Calculated properties

| crystal | symmetry | system | method | remark | surface energy [J/m2] |
|---|---|---|---|---|---|
| Fe$_4$Mn (0001) surface | R$\bar{3}$m | 12.1 Å film | optPBE-vdW | doubtful: it includes the strain energy of another functional's geometry | 2.8 |